Computed values

Task: estimate the DFT (PBEsol) result for Ag1 Mg2 Sn2 (space group #141) (+2.25% isotropic strain within the (100) plane) (remark: doubtful).
Answer: E_strain 5.780 meV/atom